DFT (r2SCAN) run on Mo2ThSi2C (P4/mmm, tetragonal) finished: shear modulus = 108 GPa, Young's modulus = 275 GPa
DFT (r2SCAN) run on Au15Pd2Sr2 (R-3m, rhombohedral) finished: phonon-limited resistivity at 300 K = 13 μΩ cm